Simulation summary

Within WC, L10 PdAu (P4/mmm) is found to have an energy of mixing from Pd and Au in the Fm-3m structure of -64.25 meV/atom.